When tetragonal Co$_{3}$V$_{2}$Zr (P4/mmm) is calculated with GGA-PBEsol (remark: without LO-TO splitting), the top optical phonon is 277 cm-1.

We ran GGA-PBEsol on Fe2Sn (P-3m1) (remark: without LO-TO splitting) and found that its top optical phonon is 237 cm-1.

We ran r²SCAN on SnGe2Si3N8 (Cc) (remark: without LO-TO splitting) and found that its top optical phonon is 1026 cm-1.

When orthorhombic GeO$_{8}$Sr$_{4}$Ti (Cmmm) is calculated with rigid-ion Morse (force field) (remark: without LO-TO splitting), the top optical phonon is 853 cm-1.

When HgAlSbSe (R3m) is calculated with r²SCAN (remark: without LO-TO splitting), the top optical phonon is 352 cm-1.

When GaIn3AlN5 (Imm2) is calculated with SevenNet-l3i5 (machine-learned potential) (remark: without LO-TO splitting), the top optical phonon is 653 cm-1.

We ran GGA-PBEsol on tetragonal CdPdSr$_{2}$ (P4/mmm) (remark: without LO-TO splitting) and found that its top optical phonon is 137 cm-1.

We ran HSE on Nb5Sn (Cmmm) (remark: without LO-TO splitting) and found that its top optical phonon is 250 cm-1.